Computed values

Crystal, System, Functional, Remark, Result
α-cristobalite SiO2(101) with 4.9 NH2 per nm², "aniline adsorbed, 1.63 nm² cell, gas at 10 Pa", transition-state theory on rev-vdW-DF2//r2SCAN+rVV10, "not checked against measurements; the slab has a lower form; the surface is metastable, as it has a lower form", "log10 of the equilibrium fractional coverage by the intact molecule, ignoring reactions (250 °C) -7.4"
β-Si3N4(0001) surface terminated with 6.0 OH nm⁻² and 6.0 NH nm⁻², "bis(ethylcyclopentadienyl)ruthenium adsorbed on a full inhibitor layer of bis(dimethylamino)dimethylsilane (bound by SiMe2(NMe2)2 + H* → SiC4H12N* + C2H7N; 2.0 per nm²), 1.50 nm² slab cell, gas phase at 10 Pa", transition-state theory on optB88-vdW//r2SCAN+rVV10, not checked against measurements; the slab has a lower form; with estimated vibrations, "log10 of the equilibrium fractional coverage by the intact molecule, ignoring reactions (250 °C) -7.5"
clean Mo(110) surface, "Mo(CO)6 adsorbed on a full inhibitor layer of trimethylamine (bound by NMe3 → C3H8N* + ½ H2; 3.3 per nm²), less one molecule per cell,, 1.54 nm² slab cell, gas phase at 10 Pa", transition-state theory on optB88-vdW//r2SCAN+rVV10, not checked against measurements; with estimated vibrations, "log10 of the equilibrium fractional coverage by the intact molecule, ignoring reactions (250 °C) -7.9"
amorphous WO3 with 4.1 × 10¹⁴ OH/cm² (model of W native oxide), "HfCl4 adsorbed on a full inhibitor layer of acetic acid (bound by AcOH + OH* → C2H3O2* + H2O; 3.4 per nm²), 1.46 nm² slab cell, gas phase at 10 Pa", transition-state theory on optB88-vdW//r2SCAN+rVV10, not checked against measurements; one patch of a glass that a learned potential made; with estimated vibrations, "log10 of the equilibrium fractional coverage by the intact molecule, ignoring reactions (250 °C) -1.0"
bare Ru(0001), "(benzene)(1,3-cyclohexadiene)ruthenium adsorbed on a full inhibitor layer of (dimethylamino)trimethylsilane (bound by SiMe3(NMe2) → SiC5H14N* + ½ H2; 1.9 per nm²), less one molecule per cell,, 1.57 nm² cell, gas at 10 Pa", transition-state theory on r2SCAN+rVV10, not checked against measurements; with estimated vibrations, "log10 of the equilibrium fractional coverage by the intact molecule, ignoring reactions (250 °C) 0.0"
"monoclinic ZrO2(-111), hydroxylated (4.5 bridging OH per nm²)", "bis(ethylcyclopentadienyl)ruthenium adsorbed on a full inhibitor layer of butylphosphonic acid (bound by BuPO3H2 + OH* → PC4H10O3* + H2O; 4.5 per nm²), 1.33 nm² slab cell, gas phase at 10 Pa", transition-state theory on ωB97M-V//r2SCAN+rVV10, not checked against measurements; the reference layer relaxed to a lower form; with estimated vibrations, "log10 of the equilibrium fractional coverage by the intact molecule, ignoring reactions (250 °C) -5.8"
Si(100)-(2×1):H with one H per dimer atom, "trimethoxy(propyl)silane adsorbed, 1.18 nm² slab cell, gas phase at 10 Pa", transition-state theory on HSE06-D3(BJ)//r2SCAN+rVV10, not checked against measurements, "log10 of the equilibrium fractional coverage by the intact molecule, ignoring reactions (250 °C) -8.6"
amorphous HfO2 with 6.7 OH per 100 Å² of surface, "(cyclopentadienyl)tris(dimethylamido)hafnium adsorbed on a full inhibitor layer of butanoic acid (bound by nPrCOOH + OH* → C4H7O2* + H2O; 5.0 per nm²), less one molecule per cell,, 1.19 nm² slab cell, gas phase at 10 Pa", transition-state theory on optB88-vdW//r2SCAN+rVV10, not checked against measurements; one patch of a glass that a learned potential made; with estimated vibrations, "log10 of the equilibrium fractional coverage by the intact molecule, ignoring reactions (250 °C) -4.0"
bare TiN(100) slab, "MoCl5 adsorbed on a full inhibitor layer of butanethiol (bound by BuSH → C4H9S* + ½ H2; 5.6 per nm²), 1.78 nm² slab cell, gas phase at 10 Pa", transition-state theory on optB88-vdW//r2SCAN+rVV10, "not checked against measurements; the adsorbed precursor is ionized, so this holds only at about one per cell; the reference layer relaxed to a lower form; with estimated vibrations", "log10 of the equilibrium fractional coverage by the intact molecule, ignoring reactions (400 °C) -6.3"
amorphous Ta2O5 with 4.7 OH per 100 Å² of surface, "MoO2Cl2 adsorbed on a full inhibitor layer of (dimethylamino)trimethylsilane (bound by SiMe3(NMe2) + H* → SiC3H9* + C2H7N; 3.9 per nm²), less one molecule per cell,, 1.27 nm² slab cell, gas phase at 10 Pa", transition-state theory on r2SCAN+rVV10, not checked against measurements; one patch of a glass that a learned potential made; the slab has a lower form; with estimated vibrations, "log10 of the equilibrium fractional coverage by the intact molecule, ignoring reactions (400 °C) -7.4"
amorphous Al2O3 with 7.2 OH per 100 Å² of surface, "tris(dimethylamino)(methyl)silane adsorbed, 1.11 nm² slab cell, gas phase at 10 Pa", transition-state theory on optB88-vdW//r2SCAN+rVV10, not checked against measurements; one patch of a glass that a learned potential made; the slab has a lower form, "log10 of the equilibrium fractional coverage by the intact molecule, ignoring reactions (250 °C) -6.4"
"bare WC(0001), ending in W", "MoOCl4 adsorbed, 0.88 nm² slab cell, gas phase at 10 Pa", transition-state theory on r2SCAN+rVV10, not checked against measurements, "log10 of the equilibrium fractional coverage by the intact molecule, ignoring reactions (250 °C) 0.0"
wurtzite CoO(0001) with 5.7 bridging OH per nm² (a model of cobalt's native oxide), "tricarbonyl(trimethylenemethane)ruthenium adsorbed on a full inhibitor layer of acetic acid (bound by AcOH + OH* → C2H3O2* + H2O; 5.7 per nm²), 1.40 nm² cell, gas at 10 Pa", transition-state theory on r2SCAN+rVV10, not checked against measurements; with estimated vibrations, "log10 of the equilibrium fractional coverage by the intact molecule, ignoring reactions (250 °C) -10.4"
bare W(110), "(cyclopentadienyl)tris(dimethylamido)hafnium adsorbed on a full inhibitor layer of pyridine (bound by pyridine → C5H4N* + ½ H2; 4.7 per nm²), 1.48 nm² cell, gas at 10 Pa", transition-state theory on r2SCAN+rVV10, not checked against measurements; with estimated vibrations, "log10 of the equilibrium fractional coverage by the intact molecule, ignoring reactions (250 °C) -9.3"